Crystal  Symmetry  Functional  rms vibrational amplitude of calcium along a single axis at T = 0 K [Å]  rms vibrational amplitude of cobalt along a single axis at T = 0 K [Å]  rms vibrational amplitude of oxygen along a single axis at T = 0 K [Å]
Ca$_{5}$CoO$_{6}$  C2/m  r2SCAN+U  0.044  0.048  0.058